We ran r²SCAN+rVV10 with HSE06 band edges on a vacancy on the Tm sublattice in CsTmZnTe₃ (space group Cmcm, orthorhombic) (remark: further charges may be stable) and found that its unpaired electrons outside 4f shells (charge +1) is 0.00, its unpaired electrons outside 4f shells (charge -1) is 0.00, its unpaired electrons outside 4f shells (charge -2) is 1 and its unpaired electrons outside 4f shells (charge -3) is 0.00.